crystal, space group, case, method, remark, result
amorphous Si3N4 with 4.3 NH2 and 4.3 NH per nm², -, "reaction C2F3O2* + H2 → CF3COOH + H* at a full inhibitor layer of CF3COOH (bound by CF3COOH + NH2* → C2O2F3* + NH3; 3.4 per nm²), 1.16 nm² cell", r2SCAN+rVV10, one patch of a glass that a learned potential made; the slab has a lower form, Bader charge of the reacting Si atom at the transition state 3.13 e
gas-phase abstraction TaH3Cp2 + OH → TaH2Cp2 + H2O, -, -, PW6B95-D3(BJ)//ωB97X-D3(BJ), the same calculation in ωB97M-V missed its lab check on transition metals' reaction enthalpies; strong spin-orbit coupling is left out, reaction enthalpy at 298 K -223.3 kJ/mol
O vacancy in the vicinity of the a-In3GaZn2O8/a-HfO2 interface, -, "0.0 Å into the amorphous HfO2 from interface 2, total charge +1, reaction: H in the O vacancy → the vacancy + H on a nearby anion", HISS + transition-state theory with a kT/h prefactor, one path at one site in one model; the reactants have a lower arrangement; not checked against measurements, log10 of the zero-point-corrected forward rate per second (at 125 °C) -5.2; log10 of the zero-point-corrected forward rate per second (at 400 °C) 2.4
clean InP(001)-2×4 with mixed dimers, -, "reaction Si2H6(g) → SiH3* + SiH3* (dissociative adsorption; SiH3 goes to the P atom and SiH3 to the In atom) at the two atoms of one dimer (bare In and bare P), 2.77 nm² cell", transition-state theory on HSE06-D3(BJ)//r2SCAN+rVV10, r2SCAN+rVV10 missed its lab check on barriers, "log10 of the rate of crossing the barrier in s⁻¹ (from the gas at 1 Torr, per free site, 400 °C) -1.4; log10 of the rate of crossing the barrier in s⁻¹ (from the gas at 1 Torr, per free site, 550 °C) -0.8; log10 of the rate of crossing the barrier in s⁻¹ (from the gas at 1 Torr, per free site, 700 °C) -0.3; log10 of the rate constant of crossing the barrier in s⁻¹ (from the adsorbed state, 400 °C) 6.0; log10 of the rate constant of crossing the barrier in s⁻¹ (from the adsorbed state, 550 °C) 7.1; log10 of the rate constant of crossing the barrier in s⁻¹ (from the adsorbed state, 700 °C) 7.8"
Y5Ir3, P63/mcm, r2SCAN structure, HSE, the structure isn't fully relaxed, "product ρλ of resistivity and mean free path (constant mean free path, along a) 34.5 ×10⁻¹⁶ Ω m²; product ρλ of resistivity and mean free path (constant mean free path, along c) 27.0 ×10⁻¹⁶ Ω m²; product ρλ of resistivity and mean free path (constant mean free path, from the conductivity's mean over directions) 31.6 ×10⁻¹⁶ Ω m²"
R3m-phase InGaZnO4 doped on the O site at Se/(Se + O) = 6.25 at.% (3.1×10²¹ Se atoms/cm³), -, "crystal with Ga and Zn in separate layers, periodic array of neutral dopants, site beside 1 Ga and 3 Zn, at the undoped r2SCAN lattice, site symmetry 3m, no spin-orbit coupling", HSE06 on r2SCAN geometries, "not checked against measurements; another form is close in energy, and other methods may prefer it; the valence band edge is ill-defined", shift on doping of the lowest level into which the valence band edge splits -1.154 eV; spectral weight of the lowest level into which the valence band edge splits 11 %; shift on doping of the second-lowest level into which the valence band edge splits -0.346 eV; spectral weight of the second-lowest level into which the valence band edge splits 18 %; shift on doping of the third-lowest level into which the valence band edge splits 0.982 eV; spectral weight of the third-lowest level into which the valence band edge splits 41 %
amorphous gallium zinc oxide with an atomic Ga:Zn ratio of 2:1, -, "Ga atom (bonded to 4 O at 1.81 to 1.91 Å), quenched structure 1, no defects", HSE06 on r2SCAN geometries, such values missed their lab check; a learned potential made the glass, quadrupole coupling C_Q of ⁷¹Ga -20.1 MHz
"Sc-substituted rutile TiO2 (8-f.u. supercell, 2 Sc_Ti, 1 oxygen vacancy)", -, "lowest arrangement found, (110) film clamped to the lattice of IrO2, space group Imm2, the ideal rutile cell's axes a ≤ b", GGA-PBEsol, not checked against measurements; for one orientation of the dopants, lattice constant a 4.550 Å; lattice constant b 4.550 Å; lattice constant c 3.157 Å; volume per formula unit 32.52 Å³; largest deviation of a cell angle from 90° 5.5 degrees